According to DFT-HSE06, Cs2RaZn3F12 (space group R-3m) has a computed E$_{g}$ (one spin channel) of 8.12 eV.
At the DFT-r2SCAN level, ScZn$_{4}$Zr$_{5}$ (space group P4/mmm, tetragonal) shows a perceptual lightness L* of 80, an a* of -2, a b* (CIELAB color) of 2 and a CIELAB chroma of 3.
According to DFT-HSE06, C9H10EuNO12 (space group P-1) has a computed minimum vertical gap between the valence and conduction bands of 2.94 eV.
At the r2SCAN shifted to the HSE06 gap level, K2PaMoO6 (space group I4/mmm) shows a n(E ⊥ c) at 589 nm of 2.41 and a refractive index along the c axis at 589 nm of 2.24.
According to DFT-r2SCAN, AlIr$_{3}$La$_{2}$ (space group R-3m, rhombohedral) has a La 5d orbital occupancy per atom of 2.3, a La 5d-band center vs. E$_{F}$ (occupied states) of -3.01 eV, a La 4f orbital occupancy per atom of 0.3, a La 4f-band center vs. E$_{F}$ (occupied states) of -2.13 eV, an Ir 5d orbital occupancy per atom of 8.0 and an Ir 5d-band center vs. E$_{F}$ (occupied states) of -2.63 eV.
At the DFT-r2SCAN level, AgBaCuSn$_{2}$ (space group I-4m2, tetragonal) shows a Ba 5d projected DOS at the Fermi level (states/eV per Ba atom) of 0.41, a Cu 3d projected DOS at the Fermi level (states/eV per Cu atom) of 0.12, an Ag 4d projected DOS at the Fermi level (states/eV per Ag atom) of 0.067, a Sn 5s projected DOS at the Fermi level (states/eV per Sn atom) of 0.042 and a Sn 5p projected DOS at the Fermi level (states/eV per Sn atom) of 0.50.
According to DFT-r2SCAN, PtSmSn (space group Pnma, orthorhombic) has an E$_{f}$ of -1.2 eV atom⁻¹.
According to DFT-r2SCAN, BrF$_{2}$HPb (space group P2$_{1}$/m, monoclinic) has an electron effective mass m$_{e}$* along the b direction of 0.51 m0, an electron effective mass m$_{e}$* at 3° from c of 0.54 m0 and an effective mass of conduction electrons along a direction inclined 3° to the reciprocal lattice vector a* of 0.71 m0.